Simulation summary

At the DFT-PBEsol level, the (100) Hf₂RuGe₂ surface (space group No. 127) (9.6 Å thin film) shows a surface energy of 2.13 J m-2.
According to DFT-PBEsol, a neutral Y-on-Cu antisite (9-fold site) in YCu₂Zn (space group No. 62) (32 atoms per supercell) has a N(E) within ~0.4 eV of E_F of 0.540 states/eV per atom.
At the OFR2 level, SrCoNiP₂ (space group No. 119) shows a magnetic moment of 0.20 Bohr magnetons per atom.
At the optB88-vdW level, a neutral Ga-site vacancy in BaAuGa (space group No. 198) (24 atoms per supercell) shows a N(E) within ~0.4 eV of E_F of 0.561 states/eV per atom.